Computed values

Q: What does r²SCAN+rVV10 give for planar-constrained hexagonal h-Al$_{0.83}$Sc$_{0.17}$N with 2.08% of the cations replaced by In (no applied stress, one SQS realization with cell contents Al$_{39}$Sc$_{8}$InN$_{48}$)?
A: The effective coordination number of N is 4.6 and the mean bond distance of N to its bonded neighbours is 1.983 Å.